aqueous cleavage of the P-O bond of PO(OH)2-OSi(OH)3 (a cluster model of phosphosilicate glass) by F⁻, 3 further explicit waters, etchant at 1 mol/L, an alternative to the lowest path found, dissociative path; r2SCAN-D4/SMD//B3LYP-D4 (remark: this method missed its lab check; rough, as a constrained structure stands in for a saddle); maximum Gibbs energy rise from the reactants or any minimum to a later transition state at 25 °C: 145.6 kJ mol⁻¹
the aqueous cleavage of the Si-N bond of Si(NH2)2-NH in the ring Si(NH2)2NH(SiH2NH) (a cluster model of silicon nitride) by H3PO4, 3 further explicit waters, etchant at 1 mol/L, associative path; LC-ωPBE-D3(BJ)/SMD//B3LYP-D4 (remark: this method missed its lab check; ωB97M-V's Si-N barriers are far below those from measured etch rates); maximum Gibbs energy rise from the reactants or any minimum to a later transition state at 25 °C: 14.3 kJ mol⁻¹; log10 of the Eyring rate constant per bond (s⁻¹) at 25 °C and 1 M etchant: 10.3
the aqueous cleavage of the Si-Br bond of Si(SiH3)3-Br (a cluster model of silicon after a halogen's etch) by HF, 3 further explicit waters, etchant at 1 mol/L, associative path; PBE0-D3(BJ)/SMD//B3LYP-D4 (remark: this method missed its lab check; rough, as its top isn't a saddle); maximum Gibbs energy rise from the reactants or any minimum to a later transition state at 25 °C: 48.0 kJ mol⁻¹; log10 of the Eyring rate constant per bond (s⁻¹) at 25 °C and 1 M etchant: 4.4
aqueous cleavage of the Si-Si bond of Si(SiH3)(CH3)(OH)-SiH3 (a cluster model of silicon with carbon) by F⁻, 3 extra explicit H2O, [etchant] = 1 M, associative pathway; LC-ωPBE-D3(BJ)/SMD//B3LYP-D4 (remark: this method missed its lab check); maximum Gibbs energy rise from the reactants or any minimum to a later transition state at 25 °C: 83.8 kJ mol⁻¹; log10 of the Eyring rate constant per bond (s⁻¹) at 25 °C and 1 M etchant: -1.9
Ge–Ge bond oxidation by H2O2 in water (Ge(GeH3)(SiH3)(OH)-GeH3 cluster model of SiGe), 1 M etchant, +3 explicit H2O, multi-step oxidation; LC-ωPBE-D3(BJ)/SMD//B3LYP-D4 (remark: this method missed its lab check; ωB97M-V's barriers for Ge and SiGe are far above those from measured etch rates); maximum Gibbs energy rise from the reactants or any minimum to a later transition state at 25 °C: 172.0 kJ mol⁻¹; log10 of the Eyring rate constant per bond (s⁻¹) at 25 °C and 1 M etchant: -17.3
Si-Si bond cleavage by aqueous OH⁻ at SiH2-SiH2 in the SiH2(SiH2)3 ring cluster model of amorphous silicon, with 3 extra water molecules treated explicitly, 1 mol L⁻¹ etchant, direct pathway involving no adduct; ωB97M-V/SMD//B3LYP-D4 (remark: this method missed its lab check); maximum Gibbs energy rise from the reactants or any minimum to a later transition state at 25 °C: 52.8 kJ mol⁻¹; log10 of the Eyring rate constant per bond (s⁻¹) at 25 °C and 1 M etchant: 3.6; log_10 of the per-bond second-order Eyring rate constant (M⁻¹ s⁻¹) at 25 °C in the dilute limit: 3.6
oxidative attack of HOCl on the Ge–Si bond of the Ge(SiH3)(OH)2–SiH3 cluster model of SiGe in water, +3 explicit H₂O, c(etchant) = 1 mol/L, stepwise oxidation, alternative to the most favorable path found; ωB97M-V/C-PCM//B3LYP-D4 (remark: this method missed its lab check; ωB97M-V's barriers for Ge and SiGe are far above those from measured etch rates); maximum Gibbs energy rise from the reactants or any minimum to a later transition state at 25 °C: 71.2 kJ mol⁻¹
aqueous-phase rupture of the Si–O linkage by the OH⁻ ion in zirconium silicate modeled as the cluster Si(OH)3-OZr(OH)3, 3 extra explicit H2O, [etchant] = 1 M, associative pathway; r2SCAN-D4/SMD//B3LYP-D4 (remark: this method missed its lab check; the metal has fewer neighbors than in many solids, so may react far more easily than its film; the metal may hold too few waters; forms with a further bridge, which can be much lower, were left out); maximum Gibbs energy rise from the reactants or any minimum to a later transition state at 25 °C: 80.0 kJ mol⁻¹; log10 of the Eyring rate constant per bond (s⁻¹) at 25 °C and 1 M etchant: -1.2
aqueous oxidation of the Si-H bond of Si(OSiH3)(SiH3)(OH)-H (a cluster model of silicon with oxygen) by HO2⁻, 1 M etchant, +3 explicit H2O, multi-step oxidation; LC-ωPBE-D3(BJ)/SMD//B3LYP-D4 (remark: this method missed its lab check); maximum Gibbs energy rise from the reactants or any minimum to a later transition state at 25 °C: 80.2 kJ mol⁻¹; log10 of the Eyring rate constant per bond (s⁻¹) at 25 °C and 1 M etchant: -1.3
aqueous HF + HCl etch step that breaks the Si-O bond of the SiO2 model cluster Si(OSiH3)F2-OSiH3, 3 additional explicit water molecules, 1 M preassociated etchant, associative pathway; ωB97M-V/C-PCM//B3LYP-D4 (remark: this method missed its lab check); maximum Gibbs energy rise from the reactants or any minimum to a later transition state at 25 °C: 61.0 kJ mol⁻¹; log10 of the Eyring rate constant per bond (s⁻¹) at 25 °C and 1 M preassociated etchant: 2.1
oxidation reaction between H2O2(aq) and the silicon-carbon bond of Si(OH)3-CH3 (cluster representation of a low-permittivity organosilicate), 1 M etchant, +3 explicit H2O, multi-step oxidation; ωB97M-V/SMD//B3LYP-D4 (remark: this method missed its lab check; probably too high, as this functional overestimates saddles with a long O-O bond); maximum Gibbs energy rise from the reactants or any minimum to a later transition state at 25 °C: 174.4 kJ mol⁻¹; log10 of the Eyring rate constant per bond (s⁻¹) at 25 °C and 1 M etchant: -17.8; log_10 of the per-bond second-order Eyring rate constant (M⁻¹ s⁻¹) at 25 °C in the dilute limit: -17.8
the aqueous oxidation of the Ge-Ge bond of Ge(OH)3-GeH3 (a cluster model of germanium) by peracetic acid, 3 further explicit waters, etchant at 1 mol/L, multistep oxidation; r2SCAN-D4/SMD//B3LYP-D4 (remark: this method missed its lab check; ωB97M-V's barriers for Ge and SiGe are far above those from measured etch rates); maximum Gibbs energy rise from the reactants or any minimum to a later transition state at 25 °C: 65.3 kJ mol⁻¹; log10 of the Eyring rate constant per bond (s⁻¹) at 25 °C and 1 M etchant: 1.4
rupture of the silicon–silicon bond in a Si(SiH3)2(OH)-SiH3 cluster representing silicon by HF together with acetic acid in aqueous medium, 3 additional explicit water molecules, 1 M preassociated etchant, associative pathway; ωB97M-V/C-PCM//B3LYP-D4 (remark: this method missed its lab check); maximum Gibbs energy rise from the reactants or any minimum to a later transition state at 25 °C: 95.4 kJ mol⁻¹; log10 of the Eyring rate constant per bond (s⁻¹) at 25 °C and 1 M preassociated etchant: -3.9
aqueous cleavage of the Si-O bond of Si(OH)3-OCH3 (a cluster model of deposited SiO2) by HF with H3O⁺, 3 additional explicit water molecules, 1 M preassociated etchant, associative pathway; r2SCAN-D4/SMD//B3LYP-D4 (remark: this method missed its lab check); maximum Gibbs energy rise from the reactants or any minimum to a later transition state at 25 °C: 50.8 kJ mol⁻¹; log10 of the Eyring rate constant per bond (s⁻¹) at 25 °C and 1 M preassociated etchant: 3.9
the aqueous cleavage of the Si-F bond of Si(OH)3-F by water (helped by H3PO4), 3 further explicit waters, etchant at 1 mol/L, associative path; PBE0-D3(BJ)/SMD//B3LYP-D4 (remark: this method missed its lab check); maximum Gibbs energy rise from the reactants or any minimum to a later transition state at 25 °C: 71.9 kJ mol⁻¹; log10 of the Eyring rate constant per bond (s⁻¹) at 25 °C and 1 M etchant: 0.2
In–O bond cleavage in In(OH)2(H2O)-OIn(OH)2(H2O) (a cluster model of In2O3) by H2SO4 in aqueous solution, 3 additional explicit water molecules, 1 M preassociated etchant, incoming ligand binds to the metal first; r2SCAN-D4/SMD//B3LYP-D4 (remark: this method missed its lab check; the metal has fewer neighbors than in many solids, so may react far more easily than its film; the metal may hold too few waters; ωB97M-V's barriers on metals are below measured ones; forms with a further bridge, which can be much lower, were left out); maximum Gibbs energy rise from the reactants or any minimum to a later transition state at 25 °C: 54.4 kJ mol⁻¹; log10 of the Eyring rate constant per bond (s⁻¹) at 25 °C and 1 M preassociated etchant: 3.3
aqueous cleavage of the Si-C bond of Si(OH)3-CH2OH (a cluster model of a low-k film, as made or after a plasma) by OH⁻, 3 extra explicit H2O, [etchant] = 1 M, associative pathway; DLPNO-CCSD(T)/CBS//B3LYP-D4 plus ωB97M-V/SMD solvation (remark: this method missed its lab check); maximum Gibbs energy rise from the reactants or any minimum to a later transition state at 25 °C: 113.6 kJ mol⁻¹; log10 of the Eyring rate constant per bond (s⁻¹) at 25 °C and 1 M etchant: -7.1
Ti–N hydrolysis step in wet etching of surface-oxidized titanium nitride by aqueous acid (H3O⁺ on the Ti(OH)3-NHTi(OH)3 cluster), explicit solvation by 3 extra waters, 1 molar etchant, hydrolytic mechanism; PBE0-D3(BJ)/SMD//B3LYP-D4 (remark: this method missed its lab check; the metal has fewer neighbors than in many solids, so may react far more easily than its film; the metal may hold too few waters; ωB97M-V's barriers on metals are below measured ones; forms with a further bridge, which can be much lower, were left out); maximum Gibbs energy rise from the reactants or any minimum to a later transition state at 25 °C: 28.0 kJ mol⁻¹; log10 of the Eyring rate constant per bond (s⁻¹) at 25 °C and 1 M etchant: 7.9
Ga–P bond scission in Ga(OH)2(H2O)-PH2, a molecular model of GaP, via acidic hydrolysis with H3O⁺ in water, explicit solvation by 6 extra waters, 1 molar etchant, hydrolytic mechanism; ωB97M-V/C-PCM//B3LYP-D4 (remark: this method missed its lab check; the metal has fewer neighbors than in many solids, so may react far more easily than its film; the metal may hold too few waters; ωB97M-V's barriers on metals are below measured ones); maximum Gibbs energy rise from the reactants or any minimum to a later transition state at 25 °C: 74.1 kJ mol⁻¹; log10 of the Eyring rate constant per bond (s⁻¹) at 25 °C and 1 M etchant: -0.2
the aqueous cleavage of the Al-O bond of [Al(OH)3-OSi(OH)3]⁻ (a cluster model of a silicate of Al) by water, 3 further explicit waters, in pure water, hydrolysis; LC-ωPBE-D3(BJ)/SMD//B3LYP-D4 (remark: this method missed its lab check; the metal has fewer neighbors than in many solids, so may react far more easily than its film; the metal may hold too few waters; ωB97M-V's barriers on metals are below measured ones; forms with a further bridge, which can be much lower, were left out); maximum Gibbs energy rise from the reactants or any minimum to a later transition state at 25 °C: 67.4 kJ mol⁻¹; log10(k_Eyring/s⁻¹) per bond at 25 °C in pure water: 1.0
wet-etch step in which aqueous H2O2 breaks the Ge-O bond of the GeO2 cluster model Ge(OH)F2-OGe(OH)3 while keeping its own O-O bond, 3 extra explicit H2O, [etchant] = 1 M, associative pathway; LC-ωPBE-D3(BJ)/SMD//B3LYP-D4 (remark: this method missed its lab check); maximum Gibbs energy rise from the reactants or any minimum to a later transition state at 25 °C: 35.8 kJ mol⁻¹; log10 of the Eyring rate constant per bond (s⁻¹) at 25 °C and 1 M etchant: 6.5
Si–O bond scission in Si(OSiH3)3-OH, a molecular model of SiO2, via acidic hydrolysis with H3O⁺ in water, 3 extra explicit H2O, [etchant] = 1 M, associative pathway; r2SCAN-D4/SMD//B3LYP-D4 (remark: this method missed its lab check; probably too high, as the hydronium must stay beside the bond); maximum Gibbs energy rise from the reactants or any minimum to a later transition state at 25 °C: 79.7 kJ mol⁻¹; log10 of the Eyring rate constant per bond (s⁻¹) at 25 °C and 1 M etchant: -1.2
the aqueous cleavage of the Si-Si bond of SiH2(OH)-SiH2PH2 (a cluster model of phosphorus-doped silicon) by water, 3 further explicit waters, in pure water, an alternative to the lowest path found, associative path; ωB97M-V/SMD//B3LYP-D4 (remark: this method missed its lab check); maximum Gibbs energy rise from the reactants or any minimum to a later transition state at 25 °C: 101.2 kJ mol⁻¹
rupture of the Ge–H bond in Ge(GeH3)3-H (a cluster representing germanium) on reaction with HF2⁻ in aqueous medium, with 3 extra water molecules treated explicitly, 1 mol L⁻¹ etchant, direct pathway involving no adduct; r2SCAN-D4/SMD//B3LYP-D4 (remark: this method missed its lab check; ωB97M-V's barriers for Ge and SiGe are far above those from measured etch rates); maximum Gibbs energy rise from the reactants or any minimum to a later transition state at 25 °C: 122.6 kJ mol⁻¹; log10 of the Eyring rate constant per bond (s⁻¹) at 25 °C and 1 M etchant: -8.7